Calculated properties

formula  space group  case  theory  quadrupole splitting (QS) at the Ir site [mm/s]  principal EFG component V_zz at the Ir site [×10²¹ V/m²]  η_Q(Ir)
GaZn₃Ir₂  C2/c  193Ir nuclear gamma resonance (NGR) spectrum  r²SCAN  -5.47  -35.4  0.07